Calculated properties

According to HSE06, RhSn4 (I41/acd) (remark: doubtful) has a density of states within about 0.4 eV of the Fermi level of 0.305 states/eV per atom. According to SOGGA11, Hf replacing Yb (9-fold site) in Ag$_3$Yb$_5$ (Fmmm, No. 69) (on 1 of 20 sublattice sites) (remark: doubtful) has a density of states within about 0.4 eV of the Fermi level of 0.654 states/eV per atom. At the AM05 level, Si replacing As in Y$_5$As$_3$ (P$\bar{3}$1m, No. 162) (on 1 of 18 sublattice sites) shows a density of states within about 0.4 eV of the Fermi level of 0.729 states/eV per atom. At the r2SCAN level, Ag replacing Cu in Cu$_2$Co$_5$ (R$\bar{3}$m, No. 166) (25% Ag substitution) shows a density of states within about 0.4 eV of the Fermi level of 0.702 states/eV per atom, a spin polarisation near the Fermi level of -62.82 %, a net spin moment of the cell of 18.16 μB and a largest spin moment on one atom of 1.946 μB. According to optB88-vdW, the neutral Nb vacancy (site 2 of 2) in VNb$_2$TaN$_4$ (P3m1, No. 156) (cell size N$_{atoms}$ = 32) has a density of states within about 0.4 eV of the Fermi level of 0.271 states/eV per atom. According to LDA, Ag7Al3 (P-1) has a density of states within about 0.4 eV of the Fermi level of 0.266 states/eV per atom. At the r2SCAN level, a neutral Cd vacancy in TiHg2Cd (P4/mmm) (32-atom cell) shows a density of states within about 0.4 eV of the Fermi level of 0.598 states/eV per atom, a spin polarisation near the Fermi level of 0.20 %, a net spin moment of the cell of 14.03 μB and a largest spin moment on one atom of 1.516 μB. According to AM05, Ca$_6$O$_5$F (C2/m, No. 12) has a density of states within about 0.4 eV of the Fermi level of 0.183 states/eV per atom.